Simulation summary

| Crystal | Symmetry | Method | Remark | Energy of mixing from GeTe2 and TiTe2 in the Pbcn structure [meV/atom] |
|---|---|---|---|---|
| TiGeTe4 | P2_12_12 | HSE12+SOC | doubtful: the cell and its end members may not have kept one structure | 50.42 |